{"compound": "Ti5Zn4Al", "space_group": "P4/mmm", "system": "(101) facet, 8.3 Å film", "method": "HISS", "density of electronic states g(E) within roughly 0.2 eV on either side of the Fermi level [states/eV per atom]": 0.290, "spin polarisation near the Fermi level [%]": -21.40, "max. atomic spin moment ms [μB]": 1.653}